Relaxed structures from a DFT study of the recoil ejection of O from the surface of initially bare cubic TaN(100), then modified (N replaced by O: 2.6 per nm²)

They can include metastable forms, forms that only their symmetry keeps from distorting, and reference structures, such as a clean host or a free molecule. Many lattices were held, and may come from another functional. Learned potentials proposed many of the starting structures, and made any amorphous part.

A slab (30 N, 2 O and 32 Ta atoms), relaxed in r2SCAN with the first 32 atoms held:
64
Lattice="8.7743 0 0 0 8.7743 0 0 0 22.8" pbc="T T F"
N 0 0 2
Ta 2.194 0 2
N 4.387 0 2
Ta 6.581 0 2
Ta 0 2.194 2
N 2.194 2.194 2
Ta 4.387 2.194 2
N 6.581 2.194 2
N 0 4.387 2
Ta 2.194 4.387 2
N 4.387 4.387 2
Ta 6.581 4.387 2
Ta 0 6.581 2
N 2.194 6.581 2
Ta 4.387 6.581 2
N 6.581 6.581 2
Ta 0 0 4.194
N 2.194 0 4.194
Ta 4.387 0 4.194
N 6.581 0 4.194
N 0 2.194 4.194
Ta 2.194 2.194 4.194
N 4.387 2.194 4.194
Ta 6.581 2.194 4.194
Ta 0 4.387 4.194
N 2.194 4.387 4.194
Ta 4.387 4.387 4.194
N 6.581 4.387 4.194
N 0 6.581 4.194
Ta 2.194 6.581 4.194
N 4.387 6.581 4.194
Ta 6.581 6.581 4.194
Ta 2.335 0 6.402
N 8.759 -0.001 6.421
N 2.118 2.193 6.45
Ta 4.301 2.194 6.413
N 6.508 2.193 6.378
Ta 2.335 4.387 6.402
N 8.759 4.387 6.42
N 2.118 6.581 6.45
Ta 4.301 6.581 6.413
N 6.508 6.58 6.378
Ta 6.344 0 6.455
Ta 6.344 4.387 6.455
Ta 8.71 2.193 6.574
Ta 8.71 6.58 6.574
Ta 4.45 0 8.446
Ta 4.45 4.387 8.446
Ta 0.016 0.001 8.472
Ta 6.75 2.194 8.458
Ta 0.016 4.388 8.471
Ta 6.75 6.581 8.458
N 2.207 0 8.599
N 4.387 2.194 8.592
N 2.207 4.387 8.599
N 4.387 6.581 8.592
N 6.609 0 8.8
N 0.121 2.194 8.834
N 6.609 4.387 8.8
N 0.121 6.581 8.834
Ta 2.227 2.194 9.145
Ta 2.227 6.581 9.145
O 2.346 2.195 10.864
O 2.346 6.582 10.864
